Simulation summary

Compound, Space group, Case, Method, Remark, Result, experiment
Hf3GeO8, I-42m, -, r2SCAN, -, net magnetic moment μ 0.00 μB per atom, -
monoclinic Sc6SbSe5, C2/m, -, r2SCAN, -, bulk elastic modulus 84 GPa, -
β-silver orthovanadate, -, -, HSE06, -, computed electronic band gap 2.02 eV, -
trigonal V2Mn3Ga, P-3m1, (11-20) surface, r2SCAN, -, electron work function 4.55 eV, -
tetragonal Mg2HfZr2, I4/mmm, -, r2SCAN, -, V/N 22.7 Å3/atom, -
cubic La3Au3Sb4, I-43d, -, r²SCAN+rVV10, -, bulk elastic modulus 82 GPa, -
ZnGeO3, Pnma, -, "r²SCAN with independent particles and HSE06's gap, where absorption reaches 1 per μm", 0.64 eV above the gap, photon energy at α = 1 × 10⁴ cm⁻¹ 4.65 eV, -
tetragonal FeGeSbO6, P42nm, -, r²SCAN+U, -, net magnetic moment μ 0.00 μB per atom, -
orthorhombic Hf3AlC, Cmcm, -, r2SCAN, -, ρ0λ 14.3 10⁻¹⁶ Ω m²; minimum ρλ over the transport axes 7.7 10⁻¹⁶ Ω m²; highest ρλ among the transport axes 35.4 10⁻¹⁶ Ω m²; net transport spin polarization along the majority-spin direction 0.00 %, -
rhombohedral HgPb2Sb2, R-3m, -, r²SCAN+rVV10, -, E_form 0.07 eV per atom, -
monoclinic Sn3Se2S2, C2/m, -, optB86b-vdW, -, E_form -0.42 eV per atom, -
monoclinic Al2Te4O11, P21/c, -, r²SCANh, -, computed smallest direct gap 4.04 eV; computed band-gap energy (incl. SOC) 3.92 eV; crystal density 5.07 g/cc; signed distance to the hull of all other phases (positive above) 1 meV atom⁻¹, -
orthorhombic BiNb2O6F, Imma, (100) surface, r2SCAN, perhaps lowered by a distortion, surface formation energy 0.70 J m⁻², -
monoclinic copper germanium sulfide, Cc, -, Boltzmann equation in r²SCAN, -, κL anisotropy (max/min) at 300 K from the r²SCAN phonon BTE 1.12; minimum over directions of the lattice thermal conductivity κl at 300 K from r2SCAN Boltzmann transport 5.77 W/m·K; average phonon broadening relative to mode frequency at 300 K from the BTE with the r2SCAN functional 3.44 %; avg. lattice thermal conductivity (LTC) at 300 K with the r2SCAN meta-GGA 6.08 W/m·K, "thermal conductivity = 1.2 W/(m K) (polycrystal, 298 K)"
CdAlBiTe, R3m, -, r²SCAN+rVV10, -, E_form -0.25 eV per atom, -
alpha-NiMoO4, C2/m, (22-1) surface, r²SCAN+U, -, surface formation energy 0.67 J m⁻², -